Computed values

LiSc (C2/m) by GGA-PBEsol -> average nearest-neighbor distance around Sc (CN = 12) 3.148 Å, average nearest-neighbor distance around Li (CN = 12) 3.091 Å
MgScB₄ (Immm) by GGA-PBE -> average nearest-neighbor distance around Sc (CN = 12) 2.515 Å